First-principles data

Task: estimate the HSE result for monoclinic Nd$_2$MgSnO$_6$ (P2$_1$/c) (remark: 4f levels left out).
Answer: computed lowest direct bandgap 6.04 eV

Task: estimate the r²SCAN result for orthorhombic Ba$_2$YInTe$_5$ (Cmc2$_1$).
Answer: bulk elastic modulus 30 GPa

Q: What does r²SCAN give for ThNi2Al3 (P6/mmm)?
A: The density is 7.27 g/cm3, the energy relative to competing phases is -39 meV atom⁻¹, the cohesive energy of the solid is 5.00 eV/atom and the electronic DOS g(E$_F$) is 0.41 per eV per atom.

Q: What does r²SCAN give for C40 niobium disilicide (P6$_2$22)?
A: The density is 5.67 g/cm3, the energy relative to competing phases is -125 meV atom⁻¹, the cohesive energy of the solid is 5.78 eV/atom and the electronic DOS g(E$_F$) is 0.34 per eV per atom.
Experiment gives it a density of 5.7 g/cm³ (hexagonal, 298 K).

Q: What does r²SCAN give for a (01$\bar{1}$1) slab of trigonal Ir$_2$GaGe$_2$ (P$\bar{3}$m1)?
A: The surface energy σ is 0.86 J/m^2.

Task: estimate the GW (G0W0@r2SCAN) result for orthorhombic magnesium silicon nitride.
Answer: computed E$_{gap}$ 6.31 eV
As measured, MgSiN2 (Pna21) has a band gap of 5.6 eV (X-ray emission and absorption).

Task: estimate the r2SCAN+rVV10 result for orthorhombic MgCd$_2$TeSe$_2$ (Cmc2$_1$).
Answer: magnetic moment 0.00 Bohr magnetons per atom

Q: What does r2SCAN+U give for tetragonal Sr$_2$Fe$_2$OSe$_2$F$_2$ (I4/mmm)?
A: The bulk elastic modulus is 72 GPa.

Q: What does r²SCAN give for a (11$\bar{2}$1) slab of ZrNiAl-type LaPdSn?
A: The surface energy σ is 0.96 J/m^2.

Q: What does the study of adsorption in HSE06+D4 (starting from r2SCAN's structures) give for a (130) slab of orthorhombic Ti$_4$SiC$_2$ (Cmcm)?
A: The HSE06-D4 E$_{ad}$ of H is -1.49 eV.

Task: estimate the r²SCAN result for a (11$\bar{1}$) slab of monoclinic Sr$_4$ZrRu$_3$O$_{12}$ (C2/m).
Answer: anion-site hydrogen adsorption energy ΔE$_{ads}$ -0.70 eV

Q: What does r2SCAN0 give for triclinic ordered YGa$_{0.125}$Al$_{0.875}$O$_3$ (P$\bar{1}$)?
A: The computed E$_{gap}$ is 8.65 eV.

Task: estimate the r2SCAN+rVV10 result for tetragonal Sr$_8$As$_5$I (I$\bar{4}$).
Answer: shear modulus of elasticity 25 GPa and modulus of elasticity 61 GPa

Q: What does r²SCAN give for monoclinic CdZn$_2$O$_3$ (Cc)?
A: The volume is 13.1 Å^3/atom.

Q: What does r²SCAN give for tetragonal Fe$_4$Zn$_5$ (I4/mmm)?
A: The magnetic moment is 1.17 Bohr magnetons per atom.

Task: estimate the r²SCAN result for triclinic Ni$_9$O$_{10}$ (P$\bar{1}$).
Answer: bulk elastic modulus 196 GPa

Q: What does r2SCAN+rVV10 give for a (103) slab of tetragonal BiCuOS (bismuth copper oxysulfide) (P4/nmm) (remark: may be polar)?
A: The surface energy σ is 0.85 J/m^2.

Task: estimate the HSE06+D3 result for orthorhombic RbSbB$_2$O$_6$ (Pmn2$_1$).
Answer: formation energy per atom -2.12 eV/atom

Q: What does HSE06 with spin-orbit coupling give for monoclinic PbZrO$_4$ (P2/c)?
A: The offset of the lowest direct bandgap above the fundamental bandgap (HSE06 hybrid functional with spin–orbit interaction) is 0.18 eV and the E$_g$(HSE06) − E$_g$(HSE06+SOC) is -0.02 eV.

Task: estimate the r²SCAN result for cubic Y$_4$CO$_3$ (Pm$\bar{3}$m).
Answer: magnetic moment 0.00 Bohr magnetons per atom

Q: What does r²SCAN give for SrSn2P2 (R-3m)?
A: The density is 4.91 g/cm3, the energy relative to competing phases is -9 meV atom⁻¹, the cohesive energy of the solid is 3.62 eV/atom and the electronic DOS g(E$_F$) is 0.02 per eV per atom.

Task: estimate the RPBE result for the (100) surface of AuGa (Pnma).
Answer: E$_{vac}$ − E$_F$ 4.26 eV

Task: estimate the r²SCAN result for hexagonal ordered YTe$_{0.25}$S$_{0.75}$ (P6$_3$/mmc).
Answer: volume 23.0 Å^3/atom

Task: estimate the GGA-PBEsol result for tetragonal VCrC$_2$ (P4/mmm).
Answer: density 6.22 g/cm3, energy relative to competing phases 172 meV atom⁻¹ and electronic DOS g(E$_F$) 0.73 per eV per atom